According to PBEsol, Li2MoO4 [P-1] has a magnetic moment of 0.00 Bohr magnetons per atom.
At the r2SCAN level, CuSi2O5 [Imma] (remark: the magnetic order is undecided) shows a magnetic moment of 0.12 Bohr magnetons per atom.
According to r2SCAN+rVV10, MnNiAs [Pnma] has a magnetic moment of 1.33 Bohr magnetons per atom.
According to r2SCAN+rVV10, Tl3WO3F3 [Pc] has a magnetic moment of 0.00 Bohr magnetons per atom.
According to LAK, CaZn2P2 [P-3m1] has a magnetic moment of 0.00 Bohr magnetons per atom.
According to r2SCAN+rVV10, BaReO3Cl3 [Pmn2_1] has a magnetic moment of 0.00 Bohr magnetons per atom.
At the r2SCAN level, Li2HgGeSe4 [Pc] shows a magnetic moment of 0.00 Bohr magnetons per atom.
At the PBE level, KAu2O4 [I4_1/a] shows a magnetic moment of 0.14 Bohr magnetons per atom.